perovskite CaRhO3 was studied in DFT-r2SCAN, where its ΔH_f equals -1.89 eV/atom.